First-principles data

Crystal, Case, Functional, Remark, W 4f7/2 core-level binding energy relative to E_F (calibrated against one experimental peak) [eV], W 4f7/2 core-level shift with respect to the substrate line [eV]
uncovered (110) face of tungsten, "surface W atom (bonded to 10 W, and to C of the adsorbate; level with the adsorbate-free surface's top heavy atom) beside reacted SiMe3(NHSiMe3) (split into C5H16NSi2 (on W) and CH3 (on W)), adsorbate coverage of 0.88 per nm²", RPBE ΔSCF on r2SCAN+rVV10 geometries, "its lab check passed, but had no case like this; other products may be lower", 31.17, -0.22